## MoRu$_{4}$Nb in #187
r2SCAN meta-GGA results
ρ: 11.21 g/cm³
average distance from each atom to its closest neighbor: 2.557 Å
unit-cell edge length a: 4.334 Å
cell length c: 5.399 Å
average distance from the Ru site to its 8 nearest neighbors: 2.741 Å

## CoSc$_{4}$ in #87, (100) biaxial strain, ε = +1%
DFT (PBEsol) results
cell volume per atom: 20.2 Å³ per atom

## MgCaPH in #166
AM05 results
remark: doubtful: it includes the strain energy of another functional's geometry
formation enthalpy: -0.75 eV per atom

## ordered AlAs$_{0.2}$Sb$_{0.8}$ in #160, 1 GPa
DFT (PBEsol) results
frequency of the lowest Γ-point optical mode (negative values denote imaginary frequencies): 36.79 cm⁻¹
lattice thermal conductivity (κ$_{xx}$ + κ$_{yy}$ + κ$_{zz}$)/3 at 300 K: 25.08 W/m-K
κ$_{L}$ (⊥ c, 300 K): 26.94 W/m-K
isotropic average of the lattice thermal conductivity tensor at 300 K in the absence of isotopic disorder: 25.44 W/m-K

## AlCuPdBa in #160
r2SCAN meta-GGA results
formation enthalpy: -0.42 eV per atom

## ZrGd$_{3}$O in #115, -4.5% uniaxial deformation along [001], cell otherwise fixed
DFT (PBEsol) results
total magnetic moment per atom: 0.00 Bohr magnetons per atom

## NbSe$_{3}$S$_{8}$ in #5
r2SCAN+D3(BJ) results
ρ: 3.665 g/cm³
average distance from each atom to its closest neighbor: 2.211 Å
unit-cell edge length a: 9.464 Å
b-axis lattice constant: 7.768 Å
cell length c: 7.246 Å
lattice parameter β (conventional cell): 94.15 °

## ZnCa$_{2}$Sr in #123
r2SCAN+rVV10 results
density of states within about 0.2 eV of the Fermi energy: 0.936 states/eV per atom
average v$_{F}$: 3.813 10⁵ m/s

## HfZrGe$_{2}$O$_{8}$ in #71, 5 GPa
SCAN0 results
theoretical direct gap E$_{g}$,dir: 4.534 eV

## RuCa$_{2}$N$_{2}$ in #139
r2SCAN meta-GGA results
remark: doubtful
density of states within about 0.2 eV of the Fermi energy: 0.427 states/eV per atom

## Mo$_{3}$TiCN$_{3}$ in #156
rev-vdW-DF2 results
remark: doubtful: the average over energy may be far from the value at the Fermi level itself, and can even change the other way
density of states within about 0.2 eV of the Fermi energy: 0.428 states/eV per atom

## L12 Pt3In in Pm-3m, +0.75% uniaxial strain along [111]
HSE06 hybrid DFT results
theoretical E$_{g}$: 0.00 eV
measured: unstrained Pt3In (Cu3Au type, Pm-3m): band gap = 0 eV (a metal, no gap)

## ZnIr$_{2}$V in #123, 8 GPa
PET-MAD-S 1.6 (machine-learned potential) results
remark: without LO-TO splitting
highest Γ-point phonon frequency: 318 cm⁻¹

## Cu$_{5}$Si in #65
r2SCAN meta-GGA results
unit-cell edge length a: 3.615 Å
b-axis lattice constant: 10.56 Å
cell length c: 3.629 Å
ρ: 8.288 g/cm³
average distance from each atom to its closest neighbor: 2.505 Å
measured: Cu5Si (γ, β-Mn type, P4132): density = 7.94 g/cm³

## CdZn3Te3S in Amm2
PBEsol+D3(BJ) results
remark: doubtful: it includes the strain energy of another functional's geometry
energy of mixing ΔE$_{mix}$ (reference states: CdZn$_{3}$S$_{4}$ and CdZn$_{3}$Te$_{4}$, both in space group Amm2): 16.43 meV atom⁻¹

## Ga$_{2}$Cd$_{3}$ZnSr$_{2}$Si$_{2}$ in #5
r2SCAN meta-GGA results
ρ: 5.841 g/cm³
average distance from each atom to its closest neighbor: 2.725 Å
unit-cell edge length a: 6.280 Å
b-axis lattice constant: 11.16 Å
cell length c: 6.276 Å
lattice parameter β (conventional cell): 90.09 °